Simulation summary

According to DFT (r2SCAN), La4Mg3Ni2 (space group P2/m) has a CIE 1976 lightness of 81, a CIE 1976 a* coordinate of -3, a yellowness (b*) of 6 and a C* value in CIELAB color space of 7.

At the r²SCAN+rVV10 shifted to the HSE06 gap level, YPSe2S2 (space group P-1) shows a computed optical absorption onset relative to Eg of 0.14 eV, a direct-transition absorption onset at α = 10 × 10⁴ cm⁻¹ of 3.59 eV, an absorption coefficient at 589 nm from direct transitions of 0.00 per μm and an ideal PCE at 0.5 μm absorber thickness (direct transitions only) of 10.3 %.